Calculated properties

CrRuIrGa (F-43m) by HSE06 (remark: not the ground state) => density of states within about 0.2 eV of the Fermi level 0.108 states/eV per atom, spin polarisation near the Fermi level 63.71 %, largest spin moment on one atom 2.513 μB